First-principles data

Q: What does r2SCAN+rVV10 give for KCuZrCl6 in P-31c?
A: The mean Bader effective charge QB of K is 0.87 e, the mean Bader effective charge QB of Cu is 0.73 e, the mean Bader effective charge QB of Zr is 2.45 e and the mean Bader effective charge QB of Cl is -0.68 e.

Q: What does DFT (r2SCAN) give for F5SrYb in C2/c, no. 15?
A: The mean Bader effective charge QB of Sr is 1.75 e, the mean Bader effective charge QB of Yb is 2.34 e and the mean Bader effective charge QB of F is -0.82 e.

Task: estimate the DFT (r2SCAN) result for Ag3PS3 in C2/c, no. 15.
Answer: mean Bader effective charge QB of Ag 0.41 e, mean Bader effective charge QB of P 0.92 e and mean Bader effective charge QB of S -0.71 e

Q: What does DFT (r2SCAN) give for tetragonal Ge2O7Tb2?
A: The mean Bader effective charge QB of Tb is 2.26 e, the mean Bader effective charge QB of Ge is 2.48 e and the mean Bader effective charge QB of O is -1.35 e.

Q: What does r2SCAN+rVV10 give for As2K2Se6U in P-1, no. 2?
A: The mean Bader effective charge QB of K is 0.81 e, the mean Bader effective charge QB of U is 1.99 e, the mean Bader effective charge QB of As is 0.66 e and the mean Bader effective charge QB of Se is -0.82 e.

Q: What does r2SCAN+rVV10 give for C15HClF10N2O2 in Cmc21, no. 36?
A: The mean Bader effective charge QB of C is 0.77 e, the mean Bader effective charge QB of H is 0.17 e, the mean Bader effective charge QB of O is -1.18 e, the mean Bader effective charge QB of N is -1.28 e, the mean Bader effective charge QB of Cl is -0.22 e and the mean Bader effective charge QB of F is -0.66 e.

Task: estimate the DFT (r2SCAN) result for AlHfNSc2 in P4/mmm, no. 123.
Answer: mean Bader effective charge QB of Sc 1.43 e, mean Bader effective charge QB of Hf 1.04 e, mean Bader effective charge QB of Al -1.82 e and mean Bader effective charge QB of N -2.08 e

Task: estimate the DFT (r2SCAN) result for PdZr6N4 in Cmcm.
Answer: mean Bader effective charge QB of Pd -2.19 e, mean Bader effective charge QB of Zr 1.68 e and mean Bader effective charge QB of N -1.97 e

Task: estimate the DFT (r2SCAN) result for CaGa2 in Imma, no. 74.
Answer: mean Bader effective charge QB of Ca 1.33 e and mean Bader effective charge QB of Ga -0.67 e

Q: What does r2SCAN+rVV10 give for Bi2CsK3Na2 in P3m1, no. 156?
A: The mean Bader effective charge QB of Cs is 0.59 e, the mean Bader effective charge QB of K is 0.71 e, the mean Bader effective charge QB of Na is 0.74 e and the mean Bader effective charge QB of Bi is -2.10 e.

Task: estimate the r2SCAN+rVV10 result for C7H8CuIN2O2 in P-1.
Answer: mean Bader effective charge QB of N -1.30 e, mean Bader effective charge QB of H 0.17 e, mean Bader effective charge QB of Cu 0.45 e, mean Bader effective charge QB of C 0.52 e, mean Bader effective charge QB of O -1.20 e and mean Bader effective charge QB of I -0.45 e

Q: What does r2SCAN+rVV10 give for Pb2ScPaS6 in R3?
A: The mean Bader effective charge QB of Pb is 1.14 e, the mean Bader effective charge QB of Sc is 1.89 e, the mean Bader effective charge QB of Pa is 2.35 e and the mean Bader effective charge QB of S is -1.09 e.

Task: estimate the DFT (r2SCAN) result for Ir2NbV in P4/mmm, no. 123.
Answer: mean Bader effective charge QB of Nb 1.18 e, mean Bader effective charge QB of V 1.26 e and mean Bader effective charge QB of Ir -1.22 e

Task: estimate the r2SCAN+U result for CaMn2O14P4 in P1, no. 1.
Answer: mean Bader effective charge QB of Ca 1.66 e, mean Bader effective charge QB of Mn 1.96 e, mean Bader effective charge QB of P 3.88 e and mean Bader effective charge QB of O -1.51 e

Task: estimate the DFT (r2SCAN) result for Cu3F10Fr4 in C2/m, no. 12.
Answer: mean Bader effective charge QB of Fr 0.94 e, mean Bader effective charge QB of Cu 1.37 e and mean Bader effective charge QB of F -0.79 e

Q: What does DFT (r2SCAN) give for BaEu2F8 in C2/m, no. 12?
A: The mean Bader effective charge QB of Ba is 1.76 e, the mean Bader effective charge QB of Eu is 2.32 e and the mean Bader effective charge QB of F is -0.80 e.